According to CCSD(T)//PBE0-D3(BJ), the gas-phase reaction Zr(MeCp)2Me(OMe) + HF → Zr(MeCp)2F(OMe) + CH4 (remark: not checked against measurements) has a reaction enthalpy at 298 K of -199.8 kJ/mol.